Simulation summary

## monoclinic AuCa2Ge2 (#12)
r2SCAN results
average interband ε₂ between 800 and 2500 nm: 11